{"compound": "a-Al2O3 with an OH site density of 7.2 sites/nm²", "system": "MoOF4 adsorbed on a full inhibitor layer of (dimethylamino)trimethylsilane (bound by SiMe3(NMe2) + H* → SiC3H9* + C2H7N; 2.7 per nm²), less one molecule per cell,, A = 1.11 nm², P = 10 Pa", "method": "transition-state theory on rev-vdW-DF2//r2SCAN+rVV10", "remark": "not checked against measurements; one patch of a glass that a learned potential made; the slab has a lower form; with estimated vibrations", "log10 of the equilibrium fractional coverage by the intact molecule, ignoring reactions (400 °C)": -4.5}
{"compound": "a-HfO2 with an OH site density of 6.7 sites/nm²", "system": "MoCl5 adsorbed on a full inhibitor layer of bis(dimethylamino)dimethylsilane (bound by SiMe2(NMe2)2 + H* → SiC4H12N* + C2H7N; 1.7 per nm²), A = 1.19 nm², P = 10 Pa", "method": "transition-state theory on optB88-vdW//r2SCAN+rVV10", "remark": "not checked against measurements; one patch of a glass that a learned potential made; with estimated vibrations", "log10 of the equilibrium fractional coverage by the intact molecule, ignoring reactions (400 °C)": -6.8}
{"compound": "bare Ru(0001)", "system": "(2,4-dimethylpentadienyl)(ethylcyclopentadienyl)ruthenium adsorbed on a full inhibitor layer of aniline (bound by aniline → C6H6N* + ½ H2; 1.9 per nm²), less one molecule per cell,, 1.57 nm² cell, gas at 10 Pa", "method": "transition-state theory on optB88-vdW//r2SCAN+rVV10", "remark": "not checked against measurements; with estimated vibrations", "log10 of the equilibrium fractional coverage by the intact molecule, ignoring reactions (250 °C)": -1.7}
{"compound": "methylated a-SiO2 representing SiOCH, with surface densities of 2.8 nm⁻² for Si-CH3 and 1.4 nm⁻² for OH", "system": "phenol adsorbed, A = 1.45 nm², P = 10 Pa", "method": "transition-state theory on optB88-vdW//r2SCAN+rVV10", "remark": "not checked against measurements; one patch of a glass that a learned potential made; the slab may have a lower form", "log10 of the equilibrium fractional coverage by the intact molecule, ignoring reactions (250 °C)": -4.3}
{"compound": "bare Mo(110)", "system": "MoOCl4 adsorbed on a full inhibitor layer of pyridine (bound by pyridine → C5H4N* + ½ H2; 4.6 per nm²), 1.54 nm² cell, gas at 10 Pa", "method": "transition-state theory on r2SCAN+rVV10", "remark": "not checked against measurements; each molecule is taken to wait as the bound ion; the adsorbed precursor is ionized, so this holds only at about one per cell; with estimated vibrations", "log10 of the equilibrium fractional coverage by the intact molecule, ignoring reactions (400 °C)": 0.0}
{"compound": "amorphous Si3N4 surface with 4.3 NH2 nm⁻² and 4.3 NH nm⁻²", "system": "tetrakis(dimethylamido)hafnium adsorbed on a full inhibitor layer of pivalic acid (bound by tBuCOOH + NH2* → C5H9O2* + NH3; 3.4 per nm²), A = 1.16 nm², P = 10 Pa", "method": "transition-state theory on r2SCAN+rVV10", "remark": "not checked against measurements; one patch of a glass that a learned potential made; the slab has a lower form; with estimated vibrations", "log10 of the equilibrium fractional coverage by the intact molecule, ignoring reactions (250 °C)": -9.8}
{"compound": "clean (100)-oriented TiN surface", "system": "tricarbonyl(trimethylenemethane)ruthenium adsorbed on a full inhibitor layer of acetylacetone (enol) (bound by Hacac → C5H7O2* + ½ H2; 3.4 per nm²), less one molecule per cell,, A = 1.78 nm², P = 10 Pa", "method": "transition-state theory on optB88-vdW//r2SCAN+rVV10", "remark": "not checked against measurements; its electronic state is in doubt; with estimated vibrations", "log10 of the equilibrium fractional coverage by the intact molecule, ignoring reactions (250 °C)": -9.7}
{"compound": "bare W(110) surface", "system": "methoxo(methyl)bis(methylcyclopentadienyl)hafnium adsorbed on a full inhibitor layer of ethanol (bound by EtOH → C2H5O* + ½ H2; 6.7 per nm²), A = 1.48 nm², P = 10 Pa", "method": "transition-state theory on optB88-vdW//r2SCAN+rVV10", "remark": "not checked against measurements; with estimated vibrations", "log10 of the equilibrium fractional coverage by the intact molecule, ignoring reactions (250 °C)": -6.6}
{"compound": "Cu2O(100) with 5.6 bridging OH per nm² (a model of copper's native oxide)", "system": "tetrakis(dimethylamido)hafnium adsorbed on a full inhibitor layer of acetic acid (bound by AcOH + OH* → C2H3O2* + H2O; 5.6 per nm²), 1.43 nm² cell, gas at 10 Pa", "method": "transition-state theory on optB88-vdW//r2SCAN+rVV10", "remark": "not checked against measurements; with estimated vibrations", "log10 of the equilibrium fractional coverage by the intact molecule, ignoring reactions (250 °C)": -14.2}
{"compound": "hydroxylated m-ZrO2(-111) slab carrying 4.5 bridging OH per nm²", "system": "tricarbonyl(trimethylenemethane)ruthenium adsorbed on a full inhibitor layer of acetylacetone (enol) (bound by Hacac + OH* → C5H7O2* + H2O; 3.0 per nm²), less one molecule per cell,, A = 1.33 nm², P = 10 Pa", "method": "transition-state theory on r2SCAN+rVV10", "remark": "not checked against measurements; the reference layer relaxed to a lower form; with estimated vibrations", "log10 of the equilibrium fractional coverage by the intact molecule, ignoring reactions (250 °C)": -8.7}
{"compound": "bare Cu(111)", "system": "(cyclopentadienyl)tris(dimethylamido)hafnium adsorbed on a full inhibitor layer of ethanethiol (bound by EtSH → C2H5S* + ½ H2; 6.1 per nm²), 1.48 nm² cell, gas at 10 Pa", "method": "transition-state theory on rev-vdW-DF2//r2SCAN+rVV10", "remark": "not checked against measurements; with estimated vibrations", "log10 of the equilibrium fractional coverage by the intact molecule, ignoring reactions (250 °C)": -11.7}
{"compound": "a-TiO2 with an OH site density of 4.1 sites/nm²", "system": "MoO2Cl2 adsorbed on a full inhibitor layer of trimethoxy(propyl)silane (bound by Si(nPr)(OMe)3 + H* → SiC5H13O2* + CH4O; 2.0 per nm²), A = 1.46 nm², P = 10 Pa", "method": "transition-state theory on r2SCAN+rVV10", "remark": "not checked against measurements; one patch of a glass that a learned potential made; with estimated vibrations", "log10 of the equilibrium fractional coverage by the intact molecule, ignoring reactions (400 °C)": -3.8}
{"compound": "bare Pt(111) surface", "system": "MoO2Cl2 adsorbed on a full inhibitor layer of (dimethylamino)trimethylsilane (bound by SiMe3(NMe2) → SiC5H14N* + ½ H2; 1.8 per nm²), A = 1.67 nm², P = 10 Pa", "method": "transition-state theory on rev-vdW-DF2//r2SCAN+rVV10", "remark": "not checked against measurements; with estimated vibrations", "log10 of the equilibrium fractional coverage by the intact molecule, ignoring reactions (400 °C)": -9.4}
{"compound": "bare TiSi2 (C54) (001)", "system": "tricarbonyl(trimethylenemethane)ruthenium adsorbed, A = 1.57 nm², P = 10 Pa", "method": "transition-state theory on r2SCAN+rVV10", "remark": "not checked against measurements; the slab has a lower form", "log10 of the equilibrium fractional coverage by the intact molecule, ignoring reactions (250 °C)": 0.0}
{"compound": "Si(100)-2×1:Cl, with a single Cl on every dimer atom", "system": "SiHCl3 adsorbed, A = 1.18 nm², P = 10 Pa", "method": "transition-state theory on rev-vdW-DF2//r2SCAN+rVV10", "remark": "not checked against measurements", "log10 of the equilibrium fractional coverage by the intact molecule, ignoring reactions (250 °C)": -10.2}